Task: estimate the HSE result for Zr substituting for Y in rock-salt YN [Fm-3m] (25% Zr) (remark: doubtful).
Answer: net spin moment of the cell 0.333 μB and largest spin moment on one atom 0.080 μB

Q: What does GGA-PBE give for RuRh [C2/m]?
A: The volume is 13.9 Å³ per atom.

Q: What does GGA-PBE give for a neutral Hf vacancy (site 2 of 2) in Hf3Zr2N5 [C2/m] (30-atom cell, from the pure elements) (remark: doubtful: it includes the strain energy of another functional's geometry)?
A: The formation energy is 2.34 eV.

Task: estimate the BLYP result for a (010)-oriented GeO4Ti surface [Cmmm, orthorhombic] (thickness t = 13.0 Å) (remark: doubtful: it includes the strain energy of another functional's geometry).
Answer: surface energy 0.62 J/m²

Q: What does GGA-PBE give for a neutral nitrogen monovacancy (V_N) (next to 3 Si) in Hf3N8Si3 [R3, rhombohedral] (simulation box of 28 atoms)?
A: The net spin moment of the cell is 0.999 μB and the largest spin moment on one atom is 0.074 μB.

Q: What does revPBE give for a (11-20)-oriented AsGaInN surface [P3m1, trigonal] (thickness t = 5.6 Å) (remark: doubtful: it includes the strain energy of another functional's geometry)?
A: The surface energy is 0.07 J/m².

Task: estimate the PET-OMat-S (machine-learned potential) result for Mo2NbW2 [Fmm2, orthorhombic].
Answer: shear modulus (Hill average) 106.1 GPa and Young's modulus (Hill average) 279.0 GPa

Task: estimate the LDA result for GaP [I-4m2, tetragonal] ((001) biaxial strain, ε_∥ = +2.4%).
Answer: calculated widest gap near the Fermi level 0.851 eV and calculated gap between filled and empty levels 0.851 eV
Experiment gives unstrained GaP (F-43m) a band gap of 2.26 eV (approximate).

Task: estimate the r²SCAN result for a neutral arsenic monovacancy (V_As) (next to 1 Ga and 3 In) in AlAs4GaIn2 [R3m, rhombohedral] (simulation box of 32 atoms).
Answer: mean outward shift of the defect site's first shell of neighbours -0.167 Å and largest shift of a host atom 0.370 Å

Q: What does GGA-PBE give for fluorine on the hydrogen site (F_H) in HMo [P4_2/mmc, tetragonal] (12.5% F substitution)?
A: The density of states within about 0.4 eV of the Fermi level is 0.487 states/eV per atom.

Q: What does r²SCAN give for a free-standing 2D crystal of Cl2Co?
A: The electron affinity is 5.30 eV.

Q: What does r²SCAN give for a neutral silicon monovacancy (V_Si) in C5Si4Sn [I-4, tetragonal] (simulation box of 30 atoms)?
A: The calculated widest gap near the Fermi level is 0.522 eV and the calculated gap between filled and empty levels is 0.000 eV.

Task: estimate the r2SCAN+rVV10 result for a neutral germanium monovacancy (V_Ge) (site 3 of 4) in GeSi3 [P3m1, trigonal] (48-atom simulation cell, Si-rich chemical potentials) (remark: doubtful: it includes the strain energy of another functional's geometry).
Answer: formation energy 3.33 eV

Q: What does r²SCAN give for a (010)-oriented AgCuS surface [Pnma, orthorhombic] (thickness t = 7.9 Å)?
A: The ionization potential is 5.58 eV.

Task: estimate the r²SCAN result for Ge4PdPt7Si4 [Cm, monoclinic] (remark: doubtful: it includes the strain energy of another functional's geometry).
Answer: energy of mixing from Pd2GeSi and Pt2GeSi in the Cm structure -11.49 meV/atom

Q: What does r2SCAN+D3(BJ) give for a free-standing 2D crystal of 4H-CdI2 (number of layers: 1)?
A: The electron affinity is 3.72 eV.